Computed values

* CNNbTa [P3m1, trigonal], neutral point defect V_N (next to 6 Nb), 32-atom host supercell: PBEsol density of states within about 0.4 eV of the Fermi level 0.336 states/eV per atom
* AlAsBSb(11-20) surface [R3m, rhombohedral], 5.8 Å thick: revPBE work function 4.85 eV
* monoclinic ZrO2 [P21/c], (001) surface, 7.8 Å film: LDA electron affinity 3.69 eV [experimental value: ZrO2 (phase not stated): electron affinity 2.07 eV]
* NiPtSi(110) surface [F-43m, cubic], 9.7 Å thick: LDA work function 5.20 eV